Computed values

Formula  Space group  Functional  Net moment [μB per atom]
Na2ZrO3  C2/c  HSE  0.00
NbRe  Cmmm  r²SCAN  0.00
Si₃As₄  P4̄3m, cubic  r²SCAN  0.00
FeZr₂₆P₂₇  Fm3̄m, cubic  r²SCAN  0.07